Computed values

1. reaction Ru(cymene)(tmm)* → Ru(tmm)* + cymene* on Ru(0001) precovered with 5.0 H per nm², 1.59 nm² cell, cymene: p-cymene, tmm: trimethylenemethane: RPBE//rev-vdW-DF2 (remark: the search may have missed a lower arrangement of the layer; any barrier to entering the layer is left out; the saddle is mainly another motion than the bond's breaking) TS energy vs. gas-phase reactant 1.98 eV
2. reaction Ir(MeCp)(chd)* → Ir(cyclo[CH2CHCHCHCHCH])(MeCp)* + H* on Ir(211) precovered with 7.7 O per nm², 1.82 nm² cell, chd: 1,3-cyclohexadiene: optB88-vdW//rev-vdW-DF2 (remark: the same calculation in rev-vdW-DF2 missed its lab check on clean surfaces' barriers; the barrier may be far too high, as the path may not begin at the reactant's lowest pose) TS energy vs. gas-phase reactant -1.00 eV
3. reaction Cu(hfac)2* → Cu(CF3C(O)CC(CF3)O)(hfac)* + H* on Al/Cu-terminated θ-CuAl2(101), hfac: hexafluoroacetylacetonate: rev-vdW-DF2 (remark: this method missed its lab check; the surface itself rearranges; the barrier may be far too high, as the path may not begin at the reactant's lowest pose; it probably has a faster way to split) TS energy vs. gas-phase reactant -2.34 eV
4. the reaction Rh(acac)3* → Rh(CH3C(O)CHC(CH2)O)(acac)2* + H* on Rh(211) precovered with 11.2 B per nm², 1.78 nm² cell, acac: acetylacetonate: RPBE//rev-vdW-DF2 TS energy vs. gas-phase reactant 1.64 eV, ΔETS relative to the clean surface (gas-phase reference for both) 0.30 eV
5. reaction Al(N(CH3)2)3* → Al(N(CH3)2)2* + N(CH3)2* on Al-terminated RuAl(100) precovered with 14.9 Al per nm², surface cell area 1.61 nm²: RPBE//rev-vdW-DF2 (remark: the layer is metastable) TS energy vs. gas-phase reactant 0.06 eV, ΔETS relative to the clean surface (gas-phase reference for both) 0.57 eV
6. SiH3N(C(CH3)(NCH(CH3)2))(CH(CH3)2)* → iPr-amd* + SiH3* on Cu(111), iPr-amd: N,N'-diisopropylacetamidinate: rev-vdW-DF2 (remark: this method missed its lab check) TS energy vs. gas-phase reactant -0.41 eV
7. dissociation step *Mo(PF3)6 → *Mo(PF3)5 + *PF3 on I/Mo(110) with 3.4 I atoms per nm² already on the surface, surface cell area 1.75 nm²: r²SCAN+rVV10//rev-vdW-DF2 (remark: the same calculation in rev-vdW-DF2 missed its lab check on clean surfaces' barriers; the barrier may be too high, as the path starts above the reactants' lowest state; only an estimate, as no saddle converged) TS energy vs. gas-phase reactant 1.14 eV
8. elementary step C2H2* → 2 CH* on a CoAl(110) slab exposing both Al and Co and precovered with 4.4 AlCl/nm², surface cell area 0.91 nm²: RPBE//rev-vdW-DF2 (remark: the barrier may be too high, as the path starts above the reactants' lowest state; any barrier to entering the layer is left out) TS energy vs. gas-phase reactant -0.44 eV
9. dissociation of adsorbed SiH3CH3 into SiH2CH3* and H* on Si-terminated NiSi2(111) bearing 7.8 CO per nm², surface cell area 1.15 nm²: RPBE//rev-vdW-DF2 (remark: the layer has a lower arrangement that the search missed; the surface itself rearranges; the layer is metastable) TS energy vs. gas-phase reactant 1.16 eV
10. reaction Co(tmeda)Cl2* → Co(CH3N(CH2)CH2CH2N(CH3)CH3)Cl2* + H* on Co/Si-terminated CoSi(100) precovered with 3.8 I per nm², 1.56 nm² cell, tmeda: tetramethylethylenediamine: rev-vdW-DF2 (remark: this method missed its lab check on clean surfaces' barriers; the search may have missed a lower arrangement of the layer; any barrier to entering the layer is left out) TS energy vs. gas-phase reactant -1.21 eV
11. Si3H8* → SiH3SiHSiH3* + H*, Ni/Si-terminated NiSi(111), 1.9 acac nm⁻² precoverage, 1.54 nm² cell, acac: acetylacetonate: optB88-vdW//rev-vdW-DF2 (remark: the same calculation in rev-vdW-DF2 missed its lab check on clean surfaces' barriers; any barrier to entering the layer is left out) TS energy vs. gas-phase reactant -0.62 eV
12. the reaction SiH3N(CH3)2* → N(CH3)2* + SiH3* on Ni-terminated δ-Ni2Si(100) (axes b < a < c) precovered with 2.9 CH2CHCH2 per nm², 1.05 nm² cell: optB88-vdW//rev-vdW-DF2 (remark: the same calculation in rev-vdW-DF2 missed its lab check on clean surfaces' barriers; the barrier may be too high, as the path starts above the reactants' lowest state; the layer rearranges into a higher form than its reference, and a lower one may exist) TS energy vs. gas-phase reactant -0.29 eV, ΔETS relative to the clean surface (gas-phase reference for both) 0.97 eV
13. SiHCl3* → SiCl3* + H* on Si-terminated C54-TiSi2(111) with 10.3 Cl/nm² preadsorbed, surface cell area 1.36 nm²: RPBE//rev-vdW-DF2 (remark: the layer has a lower arrangement that the search missed; the barrier may be too high, as the path starts above the reactants' lowest state; the surface itself rearranges; counts from the reactant's rearranged layer; the top may be too high, as its layer is in a higher form than the reactant's; may include a further rebuilding of the surface; a lower path, on which other bonds change too, may exist) TS energy vs. gas-phase reactant 2.04 eV
14. reaction AlH(CH3)2* → Al(CH3)2* + H* on Al-terminated γ-TiAl(110) precovered with 17.5 F per nm², surface cell area 1.37 nm²: r²SCAN+rVV10//rev-vdW-DF2 (remark: the same calculation in rev-vdW-DF2 missed its lab check on clean surfaces' barriers; the layer has a lower arrangement that the search missed; the barrier may be too high, as the path starts above the reactants' lowest state; the surface itself rearranges; the layer rearranges into a higher form than its reference, and a lower one may exist; the search may have missed a lower arrangement of the layer; may include a further rebuilding of the surface; any barrier to entering the layer is left out; the slab's lower magnetic state isn't used) TS energy vs. gas-phase reactant -0.15 eV
15. Si3H8* → SiH3SiHSiH3* + H* step on CsCl-type RuSi(110) with Ru/Si termination and a PF3 precoverage of 3.1 nm⁻², surface cell area 0.97 nm²: RPBE//rev-vdW-DF2 TS energy vs. gas-phase reactant 0.18 eV, ΔETS relative to the clean surface (gas-phase reference for both) 1.83 eV
16. reaction AlH3(N(CH3)3)* → AlH2(N(CH3)3)* + H* on Al/Ir-terminated IrAl(110) precovered with 2.9 CH2CHCH2 per nm², surface cell area 1.02 nm²: r²SCAN+rVV10//rev-vdW-DF2 (remark: the same calculation in rev-vdW-DF2 missed its lab check on clean surfaces' barriers; only an estimate, as no saddle converged) TS energy vs. gas-phase reactant -3.13 eV, ΔETS relative to the clean surface (gas-phase reference for both) 0.93 eV